DFT results

an independent-particle absorption spectrum (r2SCAN+D4, shifted to HSE06's gap) predicts that TiOCl$_2$ (titanium dichloride oxide) (Immm) (remark: by direct transitions alone, 0.24 eV above the indirect gap) has a photon energy at α = 1 × 10⁴ cm⁻¹ of 3.19 eV. r2SCAN+rVV10 with independent particles and HSE06's gap, where absorption reaches 1 per μm gives TaNbO2Cl4 (C2) (remark: by direct transitions alone, 0.33 eV above the indirect gap) a photon energy at α = 1 × 10⁴ cm⁻¹ of 2.06 eV. r2SCAN with independent particles and HSE06's gap, where absorption reaches 1 per μm gives CsB$_3$O$_5$ (caesium triborate) (P2$_1$2$_1$2$_1$) (gap: HSE06, wavelength: 589, thickness: 500) (remark: 0.60 eV above the gap) a photon energy at α = 1 × 10⁴ cm⁻¹ of 7.82 eV. r2SCAN+rVV10 with independent particles and r2SCAN+rVV10's gap, where absorption reaches 1 per μm predicts that SbTeCl (P3m1) has a photon energy at α = 1 × 10⁴ cm⁻¹ of 1.64 eV. r2SCAN+rVV10 with independent particles and HSE06's gap, where absorption reaches 1 per μm predicts that RbScS2 (R-3m) (remark: by direct transitions alone, 0.92 eV above the indirect gap) has a photon energy at α = 1 × 10⁴ cm⁻¹ of 3.69 eV. r2SCAN with independent particles and r2SCAN's gap, where absorption reaches 1 per μm gives Sc$_2$(CN$_2$)$_3$ (scandium carbodiimide) (C2/m) (gap: own, wavelength: 589, thickness: 500) (remark: by direct transitions alone, 0.32 eV above the indirect gap) a photon energy at α = 1 × 10⁴ cm⁻¹ of 3.45 eV. r2SCAN+rVV10 with independent particles and HSE06's gap, where absorption reaches 1 per μm gives NaInO$_2$ (sodium indate) (R-3m) (remark: by direct transitions alone, 0.46 eV above the indirect gap) a photon energy at α = 1 × 10⁴ cm⁻¹ of 4.11 eV. r2SCAN+rVV10 with independent particles and HSE06's gap, where absorption reaches 1 per μm gives KBaAs (F-43m) (remark: by direct transitions alone, 0.45 eV above the indirect gap) a photon energy at α = 1 × 10⁴ cm⁻¹ of 2.03 eV. r2SCAN+rVV10 with independent particles and HSE06's gap, where absorption reaches 1 per μm predicts that chalcopyrite AgGaSe2 (I-42d) has a photon energy at α = 1 × 10⁴ cm⁻¹ of 1.59 eV. r2SCAN with independent particles and HSE06's gap, where absorption reaches 1 per μm gives InF (indium(I) fluoride) (Pbcm) (remark: by direct transitions alone, 1.30 eV above the indirect gap) a photon energy at α = 1 × 10⁴ cm⁻¹ of 2.54 eV. r2SCAN+rVV10 with independent particles and HSE06's gap, where absorption reaches 1 per μm predicts that In$_2$SnI$_4$ (Cmmm) (remark: by direct transitions alone, 0.52 eV above the indirect gap) has a photon energy at α = 1 × 10⁴ cm⁻¹ of 1.83 eV. r2SCAN+rVV10 with independent particles and r2SCAN+rVV10's gap, where absorption reaches 1 per μm predicts that ordered In$_{0.5}$Ga$_{0.5}$S (R3m) has a photon energy at α = 1 × 10⁴ cm⁻¹ of 1.68 eV.